{"compound": "In-Ga-Zn oxide (amorphous, 1:4:1 metal atomic ratio)", "system": "Ga atom (bonded to 4 O; 3.54 Å from the defect) at an O vacancy holding one H (charge -1; as H on metal; the missing O was bonded to 3 Ga; nearest metals Ga at 1.7 Å, Ga at 1.7 Å, Ga at 1.7 Å, Ga at 3.5 Å and Ga at 3.7 Å)", "method": "LAK on r2SCAN geometries", "remark": "such values missed their lab check; a learned potential made the glass; metals trap two of the electrons, and in HSE06 such forms are almost never as stable as charge +1", "⁷¹Ga quadrupole coupling constant (C_Q) [MHz]": -20.8}
{"compound": "zinc-blende InP", "space_group": "F-43m", "system": "Se on P's site next to a vacancy of In, charge -1, spin 1/2, about Cs symmetry, nucleus: In with 4 P at 2.55 to 2.57 Å, 2.55 Å from the atom with the most spin", "method": "DD-PBE0 on HSE06 geometries", "remark": "the isotropic part lacks core polarization", "¹¹⁵In isotropic hyperfine constant [MHz]": -89.4, "¹¹⁵In anisotropic HF coupling A_aniso (A∥ = A_iso + 2A_aniso) [MHz]": -1.46}
{"compound": "HfN", "space_group": "Fm3̄m, cubic", "system": "calcium diffusion by exchange with a vacancy, substituting for Hf, as a complex with a vacant Hf site", "method": "r²SCAN", "QTAIM (Bader) net atomic charge of Ca at the saddle point [e]": 1.34, "magnetic moment of Ca at the transition state [Bohr magnetons]": 0, "relaxation volume ΔV_rel at the transition state [Å3]": 8.9, "shortest Ca–N separation in the transition-state geometry [Å]": 2.32}
{"compound": "SiF₂N(CH₃)₂(ads) on Mo₅Si₃(110) with Si termination", "method": "rev-vdW-DF2", "remark": "this method missed its lab check", "ΔEf (references: CH₄(g), NH₃(g), SiH₄(g), HF(g), H₂(g)) [eV]": -2.52}
{"compound": "ordered Hf₀.₅Zr₀.₅O₂", "space_group": "Pc, monoclinic", "system": "titanium incorporated on the hafnium sublattice neighboring fluorine incorporated on the oxygen sublattice, polar orthorhombic phase, Hf and Zr in alternate (001) planes, charge +1, on the O site with 2 Hf at 2.04 to 2.13 Å and 1 Zr at 2.17 Å, atom: Hf with 6 O at 2.09 to 2.21 Å and 1 F at 2.11 Å, 2.1 Å from the defect", "method": "HSE06 ΔSCF on r2SCAN geometries", "remark": "such values missed their lab check, which had only other elements; the frozen core may make Hf's shifts 10 to 20% too large", "Hf 4f core-level shift (CLS) referenced to the ideal bulk crystal [eV]": 0.41}
{"compound": "zincblende ZnS", "space_group": "F4̄3m, cubic", "system": "boron interstitial defect, in the lowest-lying minimum on its diffusion path", "method": "r²SCAN", "remark": "a rival form or path lies close; not checked against measurements", "algebraically smallest eigenvalue of Pij, the elastic dipole tensor, in the -1 charge state with EF at the valence-band edge (positive if the crystal expands) [eV]": 7.2, "middle eigenvalue of the elastic dipole tensor, charge state -1, EF at the valence band maximum (positive for lattice expansion) [eV]": 8.1, "elastic dipole tensor, max. principal value (q = -1, EF at VBM, > 0 for expansion) [eV]": 11.1}
{"compound": "unmodified (001) face of monoclinic-phase HfO₂", "system": "etch step *HfCl + HCl(g) → *HfCl-Cl + H (on 1 O), where Cl is shared with Hf (HCl splitting its H-Cl bond; once the site has reacted with 1 HCl), surface unit cell of 1.06 nm²", "method": "r2SCAN+rVV10", "remark": "the surface is metastable, as it has a lower form", "Bader charge of the reacting Hf atom at the transition state [e]": 2.61, "Bader charge of the reacting O atom at the transition state [e]": -1.28, "Bader charge of the reacting Cl atom at the transition state [e]": -0.53, "Bader charge of the reacting H atom at the transition state [e]": 0.47}
{"compound": "gas-phase conversion of AlCl₂F to AlClF₂ via protonolysis by HF with release of HCl", "method": "CCSD(T)//ωB97X-D3(BJ)", "remark": "the same calculation in ωB97M-V missed its lab check on activation energies; the saddle lies below the separated products", "H(TS) − H(separated reactants) at 298 K on the singlet (S = 0) surface [kJ mol⁻¹]": -39.7}
{"compound": "ordered In₀.₂₅Al₀.₇₅As", "space_group": "P4̄3m, cubic", "system": "lithium interstitial defect, ordered alloy", "method": "HSE06", "remark": "a lower state may be missing; this method missed its lab check", "upper limit of the stable charge-state range [e]": 1, "q_min (lowest stable charge state) [e]": 0.00}
{"compound": "hexagonal La₂O₃", "space_group": "P3̄m1, trigonal", "system": "hafnium incorporated on the lanthanum sublattice neighboring hafnium incorporated on the lanthanum sublattice, charge +2, on the O site with 4 La at 2.37 to 2.45 Å, atom: O with 2 Hf at 2.22 Å, 4 La at 2.66 to 3.25 Å and 3 O at 2.83 to 2.87 Å, 2.2 Å from the defect", "method": "PBEsol ΔSCF on r2SCAN geometries", "remark": "such values missed their lab check", "O 1s XPS chemical shift vs. the equivalent site in the defect-free crystal [eV]": 0.88, "O 1s XPS chemical shift vs. the mean of all oxygen sites in the defect-free crystal [eV]": 0.62}
{"compound": "a-GaZnO (Ga:Zn = 2:1)", "system": "O atom (neighbours Ga at 1.85 Å (which has 4 O), Ga at 1.88 Å (5 O), Ga at 1.93 Å (4 O); 2.61 Å from the defect) at an O vacancy (charge 0; the missing O was bonded to 2 Ga and 1 Zn; nearest metals Ga at 1.4 Å, Zn at 1.7 Å, Ga at 1.8 Å, Zn at 3.3 Å and Ga at 3.5 Å), 1 eV broadening applied, energy calibrant: measured ZnO peak", "method": "r2SCAN with half a core hole", "remark": "such values missed their lab check; a learned potential made the glass", "photon energy at which the O K-edge absorption cross section first reaches 0.25 Mb [eV]": 532.29, "E_centroid (O K-edge XAS, 528–548 eV) [eV]": 539.37, "energy of the 1st of 4 peaks in the oxygen K-edge X-ray absorption spectrum [eV]": 535.4, "absorption peak position E_peak at the O K edge (peak 2 of 4) [eV]": 537.2, "photon energy at the 3rd of 4 O K-edge absorption maxima [eV]": 539.8, "energy of the 4th of 4 peaks in the oxygen K-edge X-ray absorption spectrum [eV]": 541.5}
{"compound": "Si-O bond-breaking step in wet etching of SiO₂ (modeled by the Si(OH)F₂-OSiH₃ cluster) by liquid water", "system": "no extra explicit H2O, [etchant] = 1 M, associative mechanism", "method": "ωB97M-V/SMD//B3LYP-D4", "remark": "this method missed its lab check", "Gibbs free energy of activation ΔG‡ at 25 °C for the greatest climb from the reactants or any previously reached minimum [kJ mol⁻¹]": 120.7, "log10 of the Eyring rate constant per bond (s⁻¹) in pure water at 25 °C": -8.4}
{"compound": "O-vacancy defect near the SiO₂/Si₀.₂₅Ge₀.₇₅(001) interface, Si₀.₂₅Ge₀.₇₅ strain-free", "system": "3.1 Å inside amorphous SiO₂ from interface 1, site coordinated by 2 Si, Fermi level at the valence band maximum of Si₀.₂₅Ge₀.₇₅, relative to O₂ molecules", "method": "HISS", "remark": "one site in one model; not checked against measurements", "ΔEf, charge state 0 [eV]": 6.08}
{"compound": "MoS₂", "system": "lattice S atom given an initial recoil energy, 2H polytype, coordination 3 to Mo, 150-atom box at 0 K, r2SCAN+rVV10-relaxed lattice, recoil direction about 3° from [0001], 47° away from a neighbour bond, impact parameter 0.2 Å relative to the S atom 3.1 Å ahead, single 32.6 eV recoil trajectory", "method": "PBEsol on r2SCAN geometries", "remark": "not checked against measurements", "excess energy of the relaxed damaged cell over the undamaged cell [eV]": 6.21}
{"compound": "a regular Si-Si bond with added H and F near the interface of SiO2 on Si(001) (model 3)", "system": "1.6 Å into the Si from interface 1", "method": "HISS", "remark": "one site in one model; one charge is only metastable; the passivant doesn't stay bonded at the defect; the defect moves or rebonds away from this site; its depth differs with its charge; the same calculation in HSE06 missed its lab check", "defect level (+2/+1) above EV of silicon [eV]": -0.63}
{"compound": "a-GeSe", "system": "reaction Ge-Ge + H2O → Ge-OH + H-Ge of one molecule with one Ge-Ge bond, for a typical Ge–Ge bond of 2.5 Å, with 2 Se and 2 Ge neighbors on the attacked atom and 2 Se and 2 Ge on the leaving atom, whose other bonds make angles of 92°, 99° and 144° with this bond", "method": "r2SCAN+rVV10", "remark": "a learned potential made the glass", "calculated band gap at Γ of the host cell before the molecule is added [eV]": 0.94, "calculated Eg (supercell, Γ, pre-reaction complex) [eV]": 0.92, "calculated gamma-point energy gap of the simulation cell at the TS geometry [eV]": 1.00, "calculated Γ-point band gap of the product supercell [eV]": 0.98}
{"compound": "thermal ALD of CuAl2 on Al/Cu-terminated θ-CuAl2(101) from Cu(hfac)(vtms), then AlI3, then H2", "system": "doses: 10 Pa for 2 s then 100 Pa for 10 s then 100 Pa for 10 s, with 5 s purges, hfac: hexafluoroacetylacetonate, vtms: vinyltrimethylsilane, SiC5H12", "method": "a mean-field microkinetic model on RPBE//rev-vdW-DF2 (worse than guessing on published processes)", "remark": "this model missed its lab check; the precursor already loosens a ligand as it lands; the model has no sink for the precursor's carbon, so any that stays limits growth; saturation is unsure, as dense layers rebuild the surface; etching; that may be false, as this functional puts deposition too far uphill; the amount may depend on the film's assumed reach; etching may be this functional's error", "net Al gain per ALD cycle at a substrate temperature of 400 °C [atoms/nm²]": -10, "net Cu gain per ALD cycle at a substrate temperature of 400 °C [atoms/nm²]": -5.0}
{"compound": "a-InZnO (In:Zn = 5:1)", "system": "O atom (bonded to 4 In at 2.08 to 2.33 Å), quenched sample no. 4, free of defects", "method": "r2SCAN with semicore states", "remark": "such values missed their lab check; a learned potential made the glass", "¹⁷O quadrupole coupling C_Q (eQV_zz/h) [MHz]": 1.93}
{"compound": "Si", "system": "selenium substitutional neighboring a gold substitutional, charge +2, spin 1/2, about Cs symmetry, nucleus: Au with 3 Si at 2.41 to 2.43 Å and 1 Se at 2.71 Å, part of the defect, 2.41 Å from the atom with the most spin", "method": "PBEsol on HSE06 geometries", "net unpaired spin inside the atomic Voronoi polyhedron [electrons]": 0.140}
{"compound": "GaP", "system": "gold incorporated on the gallium sublattice", "method": "DD-RSH-CAM", "remark": "spin-orbit coupling matters here, and is left out; may be too deep; less sure for a partly filled d or f shell", "(0/-) CTL above the VBM [eV]": 0.69, "(0/-) CTL below the CBM [eV]": 1.62, "(-/2-) CTL above the VBM [eV]": 1.21, "(-/2-) CTL below the CBM [eV]": 1.10}
{"compound": "bare Cu₂O(111) surface", "system": "O atom (in C2F3O2; bonded to C; accepting an H bond from O) of reacted CF3COOH (split into C2F3O2 (on Cu) and H (on O)), adsorbed at a surface density of 0.81 × 10¹⁴ per cm²", "method": "r2SCAN ΔSCF on r2SCAN+rVV10 geometries", "remark": "not checked against measurements; another termination may be more stable; the surface is metastable, as it has a lower form; includes a rearrangement of the slab; other products may be lower", "O 1s CLS in the initial-state approximation, relative to O bonded to C in isolated CF₃COOH molecules [eV]": -0.28}
{"compound": "In-Ga-Zn oxide (amorphous, 4:1:1 metal atomic ratio)", "system": "O atom (bonded to 2 In and 1 Ga; 2.96 Å from the defect) at an O vacancy holding one H (charge -1; as H on metal; the missing O was bonded to 3 In and 1 Zn; nearest metals In at 1.9 Å, Zn at 2.2 Å, In at 2.3 Å, In at 2.5 Å and Ga at 3.2 Å)", "method": "HSE06 on r2SCAN geometries", "remark": "such values missed their lab check; a learned potential made the glass; it may ionize in a larger cell; metals trap two of the electrons, and in HSE06 such forms are almost never as stable as charge +1", "¹⁷O quadrupole coupling C_Q (eQV_zz/h) [MHz]": 5.16}
{"compound": "Ag solute atom at a CSL interface of Mo(110) and Ti(0001)", "system": "replacing the most compressed Mo, coverage one solute atom per 1.05 nm², 15:14 matching of surface cells, rotation 0.4°, Ti strain 1.4% and -0.6%", "method": "r²SCAN", "remark": "not checked against measurements; an idealized interface, with no sites tried inside the Ti; the partner has distorted; a lower, rearranged form isn't counted", "solute binding energy relative to a substitutional site in bulk Mo, negative if bound [eV]": 0.17}
{"compound": "B-La co-doped wurtzite AlN with 8.33% B and 8.33% La on the cation sites", "system": "zero stress, single Al₄₀B₄La₄N₄₈ SQS, lowest-energy unconstrained switching path found, 48 f.u. reversed", "method": "r2SCAN+rVV10", "volume per cation site at the transition state [Å3]": 21.88, "c/a ratio in the transition-state geometry": 1.592, "calculated electronic band gap (at the transition state) [eV]": 2.75}